Simulation summary

We ran r2SCAN+rVV10 on the reaction Y-O-H* + GaMe3 → Y-O-GaMe2* + CH4 (next cycle's ligand exchange; following O-H* + YCp3 → O-Y(C5H5)2* + CpH and then O-Y(C5H5)2* + H2O → O-Y(C5H5)(OH)* + CpH and then O-Y(C5H5)(OH)* + H2O → O-Y(OH)2* + CpH; the grafted Y is bonded to three O and one OH of the surface) on α-cristobalite SiO2(101) with 4.9 single silanols per nm² (1.63 nm² cell) (remark: a surface group had already gained or lost an atom, unlike in the equation; the starting fragment isn't quite the equation's) and found that its newly formed Ga–O bond distance in the final state is 1.81 angstrom.